Calculated properties

When Zn$_{2}$MnF$_{6}$ in R3, no. 146 is calculated with hybrid DFT (HSE06), the electronic permittivity is 2.20, the refractive index is 1.48, the birefringence is 0.011, the reflectance below the gap is 0.038 and the electronic polarisability is 7.94 Å³ per formula unit.
When BaSbF$_{7}$ in P-1, no. 2 (300 K) is calculated with DFT (r2SCAN), the frequency below which heat is carried in 100 nm grains (50%) is 42 cm-1 and the frequency below which heat is carried in 100 nm grains (90%) is 254 cm-1.
When Sr$_{3}$MnAs$_{3}$ in Pnma, no. 62 (300 K) is calculated with r²SCAN+rVV10 (remark: metallic, and in good metals electrons carry most of the heat; the lattice part leaves out scattering by electrons, so may be too high), the lattice thermal conductivity within one 100 nm grain (a) is 0.74 W/(m K), the lattice thermal conductivity within one 100 nm grain (b) is 1.9 W/(m K) and the lattice thermal conductivity within one 100 nm grain (c) is 0.94 W/(m K).
When Sc$_{2}$Te$_{3}$ in C2/m, no. 12 is calculated with r²SCAN and r²SCAN+rVV10, the static dielectric constant is 25.
We ran DFT (r2SCAN) on La2P3N7 in C2/c (at 600 K) and found that its lattice thermal conductivity is 7.8 W/(m K), its isotopically pure lattice thermal conductivity is 7.8 W/(m K), its lattice thermal conductivity in 100 nm grains is 5.1 W/(m K), its lattice thermal diffusivity is 2.7 mm²/s, its isochoric heat capacity is 2.86 MJ/(m³ K) and its heat capacity weighted anharmonic linewidth percent of frequency is 1.8.
We ran HSE06 + spin-orbit coupling on electrons in orthorhombic BaTiO$_{3}$ and found that its highest power factor over relaxation time (with a coefficient of at least 100 microvolt per K, 300 K) is 11 ×10¹⁰ W/(m K² s).
When HgBeTe2 in I-42d is calculated with r²SCAN and r²SCAN+rVV10 (remark: signs depend on the cell's orientation), the ions' part of the Pockels coefficient (r63) is -5.46 pm/V and the ions' part of the Pockels coefficient (r41) is -1.76 pm/V.
We ran DFT (r2SCAN) on LiEuO$_{2}$ in Pnma, no. 62 (remark: may be too low, without LO-TO splitting) and found that its highest phonon frequency is 617 cm-1.
When GaSe2 in P1 is calculated with r²SCAN+rVV10 (remark: without LO-TO splitting), the highest zone-center phonon is 289 cm-1.
We ran r²SCAN+U and HSE06 on VF$_{2}$ in P4$_{2}$/mnm, no. 136 and found that its electronic permittivity is 2.42, its ionic permittivity is 1.82, its refractive index is 1.55, its birefringence is 0.023, its reflectance below the gap is 0.047 and its electronic polarisability is 2.87 Å³ per formula unit.
When MgHgSe$_{2}$ in P2$_{1}$/m, no. 11 (300 K) is calculated with r²SCAN+rVV10, the frequency below which heat is carried (50%) is 39 cm-1 and the frequency below which heat is carried (90%) is 123 cm-1.
When Tl2SiSe3 in P-1 is calculated with HSE06 + spin-orbit coupling, the undoped conductivity over relaxation time (best conducting, 900 K) is 8.9e-05 ×10¹⁸ per Ω m s, the undoped conductivity over relaxation time (second, 900 K) is 7e-05 ×10¹⁸ per Ω m s and the undoped conductivity over relaxation time (third, 900 K) is 4.3e-05 ×10¹⁸ per Ω m s.
We ran r²SCAN+rVV10 on AsPO$_{4}$ in Pnma, no. 62 and found that its rms displacement at 298 K (O, a) is 0.109 Å, its rms displacement at 298 K (O, b) is 0.105 Å and its rms displacement at 298 K (O, c) is 0.111 Å.
We ran DFT (r2SCAN) on CaAs2O6 in P63/mcm (at 300 K) and found that its median speed (heat carriers along the worst direction) is 2.6 km/s and its median lifetime (heat carriers along the worst direction) is 15 ps.
When Co$_{2}$PdTe$_{4}$ in Fd-3m, no. 227 is calculated with PBEsol + spin-orbit coupling, the plasma energy is 2.4 eV, the root mean square Fermi speed is 0.36 ×10⁶ m/s, the states of both spins at Fermi level is 0.35 per eV per atom, the electron phonon coupling lambda is 0.26, the transport electron phonon coupling is 0.26 and the phonon energy below which half of the transport coupling lies is 15 meV.
When CN in Pnnm, no. 58 (300 K) is calculated with DFT (r2SCAN), the cubic forces at classical thermal displacements percent of harmonic is 7, the four phonon percent of heat carrying phonons scattering is 1 and the tunnelling percent of conductivity is 0.00.
We ran DFT (r2SCAN) on YCuMgSe$_{3}$ in P2$_{1}$/m, no. 11 and found that its highest phonon frequency is 281 cm-1, its highest longitudinal phonon frequency at gamma is 278 cm-1, its mean phonon frequency is 146 cm-1, its Debye temperature of the mean phonon frequency is 280 K, its widest phonon gap is 0 cm-1 and its zero point energy is 27.2 meV/atom.
We ran DFT (r2SCAN) on AgBiOS in P4/nmm, no. 129 and found that its computed least direct gap with spin-orbit coupling is 0.95 eV.
When Cu3AsSeS3 in Cm is calculated with HSE06 + spin-orbit coupling, the undoped Seebeck coefficient (best conducting, 300 K) is 274 μV/K, the undoped Seebeck coefficient (best conducting, 600 K) is 108 μV/K, the undoped Seebeck coefficient (best conducting, 900 K) is 73 μV/K, the undoped Seebeck coefficient (second, 300 K) is -321 μV/K, the undoped Seebeck coefficient (second, 600 K) is -183 μV/K and the undoped Seebeck coefficient (second, 900 K) is -100 μV/K.
We ran r²SCAN+rVV10 on SrCa$_{4}$Te$_{5}$ in I4/mmm, no. 139 (300 K) and found that its frequency below which heat is carried in 100 nm grains (50%) is 66 cm-1 and its frequency below which heat is carried in 100 nm grains (90%) is 103 cm-1.
We ran r²SCAN+U on double perovskite Ca$_{2}$CrSbO$_{6}$ and found that its rms displacement along one axis at 298 K (Ca) is 0.077 Å, its rms displacement along one axis at 298 K (Cr) is 0.054 Å, its rms displacement along one axis at 298 K (Sb) is 0.049 Å and its rms displacement along one axis at 298 K (O) is 0.076 Å.
We ran DFT (r2SCAN) on CaSeO$_{3}$ in P2$_{1}$/c, no. 14 and found that its strongest Raman line is 813 cm-1, its strongest Raman line percent of area is 42, its strongest Raman line efficiency is 300 ×10⁻⁹ per cm per sr, its total Raman efficiency is 700 ×10⁻⁹ per cm per sr and its mean electronic permittivity is 3.28.
When MoO3 in P4/nmm is calculated with HSE06 + spin-orbit coupling, the undoped conductivity over relaxation time (a, 600 K) is 0.014 ×10¹⁸ per Ω m s, the undoped conductivity over relaxation time (a, 900 K) is 0.29 ×10¹⁸ per Ω m s, the undoped conductivity over relaxation time (c, 600 K) is 2.3e-06 ×10¹⁸ per Ω m s and the undoped conductivity over relaxation time (c, 900 K) is 4.4e-05 ×10¹⁸ per Ω m s.
We ran DFT (r2SCAN) on chalcopyrite MgSnP$_{2}$ (300 K) and found that its cubic forces at classical thermal displacements percent of harmonic is 18, its four phonon percent of heat carrying phonons scattering is 7 and its tunnelling percent of conductivity is 1.
We ran HSE06 + spin-orbit coupling on holes in LaY$_{2}$TaO$_{7}$ in Cmcm, no. 63 and found that its highest power factor over relaxation time (300 K) is 6.5 ×10¹⁰ W/(m K² s), its highest power factor over relaxation time (600 K) is 17 ×10¹⁰ W/(m K² s) and its highest power factor over relaxation time (900 K) is 23 ×10¹⁰ W/(m K² s).
When electrons in RbLiBr2 in Cmcm is calculated with HSE06 + spin-orbit coupling, the Seebeck coefficient at 900 K (doping 1e+18 per cm³) is -511 μV/K, the Seebeck coefficient at 900 K (doping 1e+19 per cm³) is -315 μV/K and the Seebeck coefficient at 900 K (doping 1e+20 per cm³) is -138 μV/K.
We ran DFT (r2SCAN) on TiAl$_{3}$ in I4/mmm, no. 139 and found that its highest phonon energy is 51 meV.
When holes in CaS$_{2}$O$_{3}$·6H$_{2}$O in P-1, no. 2 is calculated with r²SCAN + spin-orbit coupling (remark: The holes are so heavy that they may hop rather than move in bands, which the calculation assumes), the Seebeck coefficient at 300 K (doping 1e+18 per cm³) is 786 μV/K, the Seebeck coefficient at 300 K (doping 1e+19 per cm³) is 587 μV/K, the Seebeck coefficient at 300 K (doping 1e+20 per cm³) is 388 μV/K and the Seebeck coefficient at 300 K (doping 1e+21 per cm³) is 186 μV/K.
We ran DFT (r2SCAN) on BaNb$_{7}$O$_{9}$ in P4/mmm, no. 123 (600 K) and found that its cubic forces at classical thermal displacements percent of harmonic is 20, its four phonon percent of heat carrying phonons scattering is 16 and its tunnelling percent of conductivity is 6.
When Zr2Pt2AlBi in I-42d is calculated with DFT (r2SCAN), the electronic permittivity is 17.3, the ionic permittivity is 4.55, the refractive index is 4.16, the birefringence is 0.019, the reflectance below the gap is 0.375 and the electronic polarisability is 26.0 Å³ per formula unit.
We ran DFT (r2SCAN) on Cd$_{4}$TeSe$_{3}$ in P-43m, no. 215 (remark: signs depend on the cell's orientation) and found that its second-harmonic coefficient (d14) is -41.5 pm/V.
When LaGaSe$_{2}$ in Pm, no. 6 (300 K) is calculated with r²SCAN+rVV10, the cubic forces at classical thermal displacements percent of harmonic is 17, the four phonon percent of heat carrying phonons scattering is 6 and the tunnelling percent of conductivity is 2.